Simulation summary

| Formula | Symmetry | System | Theory | Remark | Result |
|---|---|---|---|---|---|
| MnP-type NiGe | - | under biaxial strain of +1.5% in the (001) plane | DFT (r2SCAN) | - | density of states within about 0.2 eV of the Fermi level 0.278 states/eV per atom |
| Ti₃CoPd₂Ge₃ | Amm2 | uniaxial strain ε = -1% along [001] | DFT (r2SCAN) | - | density of states within about 0.2 eV of the Fermi level 0.705 states/eV per atom; energy relative to the unstrained cell 0.785 meV/atom; uniaxial stress, positive in tension -1.642 GPa |
| NiRu | P4/mmm | - | DFT (LDA) | - | density of states within about 0.2 eV of the Fermi level 1.271 states/eV per atom; mean Fermi velocity 4.022 10⁵ m/s |
| Se | Pm-3m | - | r²SCAN+rVV10 | doubtful | density of states within about 0.2 eV of the Fermi level 0.463 states/eV per atom; mean Fermi velocity 16.77 10⁵ m/s |
| Li₂NbSe₂ | P4̄m2 | under biaxial strain of +2.4% in the (001) plane | DFT (r2SCAN) | - | density of states within about 0.2 eV of the Fermi level 0.764 states/eV per atom; energy relative to the unstrained cell 4.391 meV/atom; mean in-plane stress, positive in tension 1.415 GPa |
| WReO₆ | P4/mmm | - | DFT (LDA) | - | density of states within about 0.2 eV of the Fermi level 0.168 states/eV per atom |
| TaMoSTe₃ | P3m1 | uniaxial strain ε = -3.6% along [11̄00] | DFT-PBE | - | density of states within about 0.2 eV of the Fermi level 0.607 states/eV per atom |
| Re₃As₂S₃ | P6̄2m | - | DFT-PBEsol | - | density of states within about 0.2 eV of the Fermi level 0.596 states/eV per atom |
| Hg | P6/mmm | - | RPBE | - | density of states within about 0.2 eV of the Fermi level 0.138 states/eV per atom |
| D022 TiAl₃ | I4/mmm | - | DFT-PBEsol | - | density of states within about 0.2 eV of the Fermi level 0.431 states/eV per atom; mean Fermi velocity 4.635 10⁵ m/s; Drude plasma energy (mean over directions) 4.242 eV; Drude plasma energy (in the basal plane) 4.368 eV; Drude plasma energy (along c) 3.977 eV; resistivity times mean free path, ρλ (mean over directions) 14.43 10⁻¹⁶ Ω m² |
| CdSe | Cmcm | - | rev-vdW-DF2 | doubtful | density of states within about 0.2 eV of the Fermi level 0.059 states/eV per atom |
| WMn | Cmmm | - | DFT-PBE | - | density of states within about 0.2 eV of the Fermi level 0.854 states/eV per atom; mean Fermi velocity 4.565 10⁵ m/s; spin polarisation near the Fermi level 38.16 %; largest spin moment on one atom 1.452 μB |
| TaNb₂C₃ | P6̄m2 | lattice parameters set to TaNb₂N₃ values | DFT (r2SCAN) | - | density of states within about 0.2 eV of the Fermi level 0.674 states/eV per atom |
| TaSTe | - | ultrathin sheet, +4% in-plane biaxial strain | DFT-PBE | - | density of states within about 0.2 eV of the Fermi level 0.847 states/eV per atom; energy relative to the unstrained cell 30.29 meV/atom; mean in-plane stress, positive in tension 3.143 N/m |
| Ni₂OTe | P3m1 | lattice parameters set to Mn₂OTe values | DFT (r2SCAN) | - | density of states within about 0.2 eV of the Fermi level 0.687 states/eV per atom; mean Fermi velocity 2.740 10⁵ m/s; spin polarisation near the Fermi level -42.07 %; largest spin moment on one atom 1.451 μB |
| ScReC2 | P63/mmc | - | DFT-PBE | - | density of states within about 0.2 eV of the Fermi level 0.053 states/eV per atom |